formula; symmetry; case; theory; result
AgZnGa; P3m1; -; HSE03; volume per atom 16.8 Å³/atom
BaSF; C2/m; (100) slab, slab thickness = 11.7 Å; DFT (r2SCAN); ionization potential (IP) 3.37 eV
Ni3Ge; P6_3/mmc; -; HSEsol; density of states N(E) averaged over approximately E_F ± 0.4 eV 0.412 states/eV per atom
Hf3ZrRh2; P4mm; substitutional Ta impurity at the Hf site (Ta_Hf) (next to 5 Hf, 4 Rh and 4 Zr), 1 out of 12; PBEsol+DMFT; "maximum PM-phase persistent d-shell moment 0.088 μB; maximum instantaneous local moment of a d shell 1.229 μB"
BiSbTe3; Pmn21; sheet, 2 layers; DFT-LDA; ionization potential (IP) 4.88 eV
CdHg4S2Se3; I-4m2; (100) slab, slab thickness = 8.5 Å; DFT-LDA; E_vac − E_CBM 4.84 eV
Cs2TlSb; Imm2; (100) slab, slab thickness = 13.8 Å; DFT (r2SCAN); ionization potential (IP) 2.11 eV
Fe3SnGe; -; (10-11) slab, with a thickness of about 8 Å, orientation given in the ordered crystal's own axes; BLYP; magnetic moment per atom 1.12 μB/atom